First-principles data

GGA-PBE gives rock-salt InN an isotropic aggregate V_P of 5.908 km/s, a transverse wave speed c_T in a polycrystalline solid of 3.407 km/s and an elastic Debye temperature θ_D of 478.4 K. When InN (wurtzite, P63mc) is measured, the Debye temperature is 660 K (calorimetric, calorimetry).